Calculated properties

## rhombohedral Sn3Ge6Si5 (space group #160)
OFR2 results
remark: doubtful: it includes the strain energy of another functional's geometry
ΔE_f: 0.09 eV atom⁻¹

## cubic Ca2AlTaO6 (space group #225)
PBEsol results
ΔE_f: -3.14 eV atom⁻¹

## trigonal Cs2YScSe4 (space group #164)
PET-MAD-S 1.6 (machine-learned potential) results
mean atomic volume: 30.9 Å^3/atom

## trigonal CoNi2In3 (space group #164)
PBEsol results
net magnetization: 0.11 μB per atom

## orthorhombic Ta2Ni5Pd5 (space group #47)
PBEsol results
density of states within about 0.4 eV of the Fermi energy: 0.774 states/eV per atom

## PuGa (space group Cmmm)
PBEsol results
mean atomic volume: 19.9 Å^3/atom

## cubic barium sulfide (space group #221), under an applied pressure of 6 GPa
PBEsol results
remark: doubtful
direction-averaged hole mass m_h (harmonic mean): 0.375 m0

## trigonal Y2Pt4PbGa (space group #164)
r²SCAN results
lattice parameter a: 4.489 angstrom
cell length c: 9.161 angstrom
D_calc: 12.83 g/cm3
mean nearest-neighbour distance: 2.780 angstrom